DFT results

compound & symmetry & system & theory & work function Φ [eV] \\
\hline
orthorhombic BaCu2P4(010) surface & Fddd, #70 & thickness t = 7.5 Å & r2SCAN & 3.5 \\